Formula & Symmetry & System & Method & Result \\
\hline
MoSi2-type Ti2Pd & - & substitutional arsenic impurity at the palladium site (AsPd), site fraction 1/9 & HISS & density of states N(E) averaged over approximately E_F ± 0.4 eV 0.497 states/eV per atom \\
Y8GeTe3Se3 & R-3m & S substituting for Te, 1 in 6 & LDA & density of states N(E) averaged over approximately E_F ± 0.4 eV 0.468 states/eV per atom \\
ZrTi3C2S2 & P3m1 & (11-20) surface, 8.1 Å film & HSE06 & electron work function 3.38 eV \\
tetragonal Hf5TiSi4 & #83 & - & PBEsol+DMFT & largest persistent d-electron local moment in the paramagnet 0.338 μB; largest unscreened (instantaneous) d-shell local moment 1.640 μB; mass enhancement factor 1.095 \\